Computed values

* monoclinic O<sub>2</sub>Zr [P2<sub>1</sub>/c], (Ca<sub>Zr</sub> + Ti<sub>Zr</sub>) complex, charge -1, spin 1/2, about C1 symmetry, nucleus: Zr with 7 O at 2.05 to 2.22 Å, 2.2 Å from the atom with the most spin: r2SCAN on HSE06 geometries (remark: this charge is never the stable one) quadrupole coupling eQVzz/h of ⁹¹Zr -22.9 MHz, net spin on the atom (in its Voronoi cell) -0.006 electrons
* O<sub>4</sub>SiZr [I4<sub>1</sub>/amd], (P<sub>Si</sub> + V<sub>Si</sub>) complex, charge 0, spin 1/2, about Cs symmetry, nucleus: Zr with 8 O at 2.11 to 2.27 Å, 4.83 Å from the atom with the most spin: HSE quadrupole coupling eQVzz/h of ⁹¹Zr -14.4 MHz, field-gradient asymmetry η 0.22, net spin on the atom (in its Voronoi cell) -0.001 electrons